Computed values

phonons alone in r²SCAN, at 300 K gives the calcium nickel ruthenium carbide Ca4Ni2RuC5 (C2) (spin-orbit: if heavy) a phonon contribution to the electrical resistivity at room temperature at the r2SCAN level, with any spin-orbit coupling (SOC) correction included of 83.80 uOhm cm and an electron MFP at room temperature (r²SCAN, incl. SOC correction if any) of 5.1 nm.
the Boltzmann equation for a metal (on r²SCAN's electron-phonon coupling, with PBEsol's spin-orbit correction) gives Pd2PtAg (Pmmm) (spin-orbit: if heavy) a phonon contribution to the electrical resistivity at room temperature at the r2SCAN level, with any spin-orbit coupling (SOC) correction included of 22.66 uOhm cm, a ρph(300 K) along the most conductive axis of 19.62 uOhm cm, a ratio of the largest to the smallest principal resistivity of 1.33, an electron MFP at room temperature (r²SCAN, incl. SOC correction if any) of 5.8 nm, an electron Drude lifetime τD at room temperature from r2SCAN, with spin–orbit correction if any of 11.3 fs and a 300 K resistivity of 8-nm-wide square nanowires from r2SCAN, corrected for spin-orbit interaction where applicable of 26.6 uOhm cm.
phonons alone in r²SCAN, at 300 K predicts that BaCu3Ga2 (Cmmm) (spin-orbit: if heavy) has a phonon contribution to the electrical resistivity at room temperature at the r2SCAN level, with any spin-orbit coupling (SOC) correction included of 25.38 uOhm cm and an electron MFP at room temperature (r²SCAN, incl. SOC correction if any) of 4.8 nm.
phonons alone in r²SCAN, at 300 K predicts that Y3Mg2Ru (P4/mmm) (spin-orbit: if heavy) has a phonon contribution to the electrical resistivity at room temperature at the r2SCAN level, with any spin-orbit coupling (SOC) correction included of 29.00 uOhm cm and an electron MFP at room temperature (r²SCAN, incl. SOC correction if any) of 8.7 nm.
phonons alone in r²SCAN, at 300 K gives the scandium nitride Sc2N (Fd-3m) (spin-orbit: if heavy) a phonon contribution to the electrical resistivity at room temperature at the r2SCAN level, with any spin-orbit coupling (SOC) correction included of 41.60 uOhm cm and an electron MFP at room temperature (r²SCAN, incl. SOC correction if any) of 4.1 nm.
phonons alone in r²SCAN, at 300 K predicts that intermetallic CaNi3Zn2 (Cmmm) (spin-orbit: if heavy) has a phonon contribution to the electrical resistivity at room temperature at the r2SCAN level, with any spin-orbit coupling (SOC) correction included of 13.28 uOhm cm and an electron MFP at room temperature (r²SCAN, incl. SOC correction if any) of 13.5 nm.
the Boltzmann equation for a metal (on r²SCAN's electron-phonon coupling, with PBEsol's spin-orbit correction) predicts that Sc4GeTe3 (C2/m) (spin-orbit: if heavy) has a phonon contribution to the electrical resistivity at room temperature at the r2SCAN level, with any spin-orbit coupling (SOC) correction included of 36.57 uOhm cm, an electrical resistivity due to phonon scattering at room temperature in the direction of highest conductivity (r²SCAN plus any spin-orbit coupling correction) of 31.73 uOhm cm, a ratio of worst-direction to best-direction resistivity in r2SCAN, after any SOC correction of 1.35, an electron MFP at room temperature (r²SCAN, incl. SOC correction if any) of 6.1 nm, an electron Drude lifetime τD at room temperature from r2SCAN, with spin–orbit correction if any of 13.5 fs and a 300 K resistivity of 8-nm-wide square nanowires from r2SCAN, corrected for spin-orbit interaction where applicable of 56.4 uOhm cm.